DFT results

Formula  Symmetry  Functional  Result
triclinic Cl<sub>8</sub>Ge<sub>2</sub>RbSb  P-1  r²SCAN+rVV10  mean atoms-in-molecules (AIM) charge on Rb 0.88 e; mean atoms-in-molecules (AIM) charge on Ge 1.18 e; mean atoms-in-molecules (AIM) charge on Sb 1.69 e; mean atoms-in-molecules (AIM) charge on Cl -0.62 e
K2HgSnSe4  I-42m  r²SCAN+rVV10  tin 5p occupation number per atom 2.1; selenium 4p occupation number per atom 4.8; centroid of the occupied Se 4p PDOS (E<sub>VBM</sub> = 0) -1.54 eV
trigonal CHfSeTi  P-3m1  r2SCAN  reflectance trough wavelength 440 nm; reflectance at the dip minimum 31 %
BiBO3  P2/c  r²SCAN shifted to the HSE06 gap + spin-orbit coupling  lowest photon energy with direct absorption coefficient α<sub>dir</sub> ≥ 1 μm⁻¹ 3.39 eV; calculated excess of the optical onset over the energy gap 0.14 eV; lowest photon energy with direct absorption coefficient α<sub>dir</sub> ≥ 10 μm⁻¹ 3.90 eV; direct contribution to the absorption coefficient at 589 nm 0.00 per μm; maximum theoretical PV efficiency for a 0.5-micrometer-thick absorber (direct absorption only) 1.7 %
rhombohedral ordered HgSe<sub>0.8</sub>S<sub>0.2</sub>  R3m  r²SCAN+rVV10  DOS(E<sub>F</sub>) 0.008 per eV per atom
La3Ir2In3  P-62m  r2SCAN  plasma energy 3.56 eV; RMS Fermi velocity 4.18 ×10⁵ m/s; figure of merit ρ<sub>0λ</sub> 17.7 ×10⁻¹⁶ Ω m²; minimum plasma frequency 2.99 eV; max. plasma freq. 4.48 eV; ρ × λ (best axis) 10.6 ×10⁻¹⁶ Ω m²
Y3Rh2IrIn3  P-62m  r2SCAN  indium 5s occupation number per atom 1.1; barycentre of the filled part of the In 5s band referenced to the Fermi energy -6.02 eV; indium 5p occupation number per atom 2.1; barycentre of the filled part of the In 5p band referenced to the Fermi energy -2.75 eV
rhombohedral O<sub>12</sub>Tm<sub>6</sub>U  R-3  r2SCAN  average QTAIM atomic volume of Tm 12.3 Å3; average QTAIM atomic volume of U 14.3 Å3; average QTAIM atomic volume of O 13.8 Å3
cubic In<sub>3</sub>IrK  Pm-3m  r2SCAN  reflectance trough wavelength 390 nm; reflectance at the dip minimum 40 %
orthorhombic Co<sub>2</sub>Pd  Pnma  r2SCAN  saturation magnetisation μ_0M_s 1.31 T; spin polarization ratio at the Fermi level -57 %
orthorhombic Al<sub>2</sub>La<sub>3</sub>Ni<sub>3</sub>  Pnma  r2SCAN  bulk resistivity times mean free path along the axis where the product is largest 32.8 ×10⁻¹⁶ Ω m²
monoclinic BaO<sub>14</sub>P<sub>4</sub>Ti<sub>2</sub>  C2/c  r²SCAN+U  EFG V<sub>zz</sub> (Ba) 9.92 ×10²¹ V/m²; asymmetry parameter of the electric field gradient at Ba 0.12; Ba quadrupolar coupling magnitude 56.6 MHz; highest pure quadrupole resonance frequency of barium 28.4 MHz